According to transition-state theory on r²SCAN+rVV10, a single manganese adatom supported on monolayer ZrS2 in the 1T phase (remark: this method missed its lab check on barriers; may depend on the cell and k-mesh) has a single-path hopping rate in the most favorable direction at 25 °C of 22 s⁻¹, a single-path hopping rate in the most favorable direction at 100 °C of 4100 s⁻¹, a single-path hopping rate in the most favorable direction at 250 °C of 1.6e+06 s⁻¹ and a single-path hopping rate in the most favorable direction at 400 °C of 4.2e+07 s⁻¹.